Simulation summary

formula	space group	system	method	remark	result	lab value
Bi6MoO12	R-3, no. 148	Ge_Bi center, 1 in 18	r2SCAN	doubtful	calculated maximum gap around the Fermi energy 1.542 eV	-
Hf2SnS5Se	P3m1, no. 156	-	M06-2X	-	calculated maximum gap around the Fermi energy 3.763 eV; calculated energy separation between the highest filled and lowest empty states 3.763 eV	-
Y2Sc4InN7	Imm2	-	HSE06	-	calculated maximum gap around the Fermi energy 1.413 eV; calculated energy separation between the highest filled and lowest empty states 1.413 eV	-
ZnGa4GeN6	Cm, no. 8	neutral Ge_N center (site 3 of 4), 36-atom cell	HSE06	-	calculated maximum gap around the Fermi energy 0.514 eV; calculated energy separation between the highest filled and lowest empty states 0.514 eV; total magnetic moment per cell 1 Bohr magnetons; largest single-site spin moment (m_max) 0.232 Bohr magnetons	-
α-sodium monouranate	-	N_O center (5-fold site), 12.5% N	HSE03	-	calculated maximum gap around the Fermi energy 1.443 eV; calculated energy separation between the highest filled and lowest empty states 1.310 eV; largest single-site spin moment (m_max) 0.382 Bohr magnetons	-
AgIn3As2Te2	P-4m2, no. 115	Tl_In center (next to 2 As and 2 Te), 1 in 12	B1WC	-	calculated maximum gap around the Fermi energy 0.390 eV; calculated energy separation between the highest filled and lowest empty states 0.390 eV	-
In4GaP2As3	P1	-	HSE06	-	calculated maximum gap around the Fermi energy 0.742 eV; calculated energy separation between the highest filled and lowest empty states 0.742 eV	-
CdAl4P4Se	R3m, no. 160	neutral V_Al center (site 4 of 4), 40-atom cell	HISS	doubtful	calculated maximum gap around the Fermi energy 0.698 eV; total magnetic moment per cell 0.500 Bohr magnetons; largest single-site spin moment (m_max) 0.076 Bohr magnetons	-
Ba3SrTa2O9	P-3m1, no. 164	Cs_Ba center (12-fold site), 16.7% Cs	SOGGA	-	calculated maximum gap around the Fermi energy 3.227 eV; calculated energy separation between the highest filled and lowest empty states 0.000 eV	-
Cs2K2ZnSb2	R-3m, no. 166	neutral V_Zn center, 28-atom cell	HSE06	-	calculated maximum gap around the Fermi energy 1.091 eV; calculated energy separation between the highest filled and lowest empty states 1.091 eV	-
B3 aluminium antimonide	-	-	HSE06+SOC	-	calculated maximum gap around the Fermi energy 1.630 eV; calculated energy separation between the highest filled and lowest empty states 1.630 eV	band gap 1.63 eV (300 K, bulk)
dimagnesium silicate	Cmc2_1, no. 36	Pd_Si center, 16.7% Pd	DD-r2SCANH	-	calculated maximum gap around the Fermi energy 5.121 eV; calculated energy separation between the highest filled and lowest empty states 5.121 eV	undoped Mg2SiO4 (forsterite, Pnma): optical gap 7.5 eV (single crystal, onset of absorption, possibly excitonic, band gap may be higher, optical transmission)
InAlSb2	R3m, no. 160	-	r2SCANh	-	calculated maximum gap around the Fermi energy 1.210 eV; calculated energy separation between the highest filled and lowest empty states 1.210 eV	-
Ba4SeTe3	Pmmm, no. 47	-	r2SCANh	-	calculated maximum gap around the Fermi energy 2.466 eV; calculated energy separation between the highest filled and lowest empty states 2.466 eV	-
Cd3HgSe3Te	P3m1, no. 156	neutral Cd_i center, 32-atom cell	B3LYP	-	calculated maximum gap around the Fermi energy 0.768 eV; calculated energy separation between the highest filled and lowest empty states 0.768 eV	-
SnHg3Se4	I-42m, no. 121	Li_Hg center (site 2 of 2), 1 in 12	HSE06	-	calculated maximum gap around the Fermi energy 0.552 eV; calculated energy separation between the highest filled and lowest empty states 0.000 eV	-
trizirconium tetranitride	R-3m, no. 166	-	r2SCAN	-	calculated maximum gap around the Fermi energy 1.385 eV; calculated energy separation between the highest filled and lowest empty states 1.385 eV	Zr3N4 (phase not stated): band gap 2.2 eV (approximate value)
CsKO2	C2/c, no. 15	Ca_K center, 1 in 8	r2SCAN+D3(BJ)	-	calculated maximum gap around the Fermi energy 1.532 eV; calculated energy separation between the highest filled and lowest empty states 0.266 eV	-
Mg4Zn4S7Se	Pm, no. 6	neutral V_S center (site 2 of 7), 32-atom cell	HSE06	-	calculated maximum gap around the Fermi energy 1.889 eV; calculated energy separation between the highest filled and lowest empty states 1.889 eV	-
dicalcium stannate	Imma, no. 74	-	HSE06	-	calculated maximum gap around the Fermi energy 3.741 eV; calculated energy separation between the highest filled and lowest empty states 3.741 eV	Ca2SnO4 (Pbam): band gap 5.05 eV
BaSr2S3	Immm, no. 71	Cl_S center (site 1 of 2), 1 in 15	r2SCAN+rVV10	-	calculated maximum gap around the Fermi energy 2.726 eV; calculated energy separation between the highest filled and lowest empty states 0.000 eV	-
Mg2SnSiN4	I-42m	In substituting for Si, 1 in 5	LDA	-	calculated maximum gap around the Fermi energy 1.361 eV; calculated energy separation between the highest filled and lowest empty states 0.000 eV	-
MgVO3	Cmcm, no. 63	Cl_O center (2-fold site), 1 in 18	r2SCAN+D3(BJ)-ATM	doubtful	calculated maximum gap around the Fermi energy 2.033 eV	-
CuCoSnS4	Imma	Fe substituting for Co, 1 in 4	DD-r2SCANH	-	calculated maximum gap around the Fermi energy 1.049 eV; calculated energy separation between the highest filled and lowest empty states 1.049 eV; total magnetic moment per cell 1 Bohr magnetons; largest single-site spin moment (m_max) 1.216 Bohr magnetons	-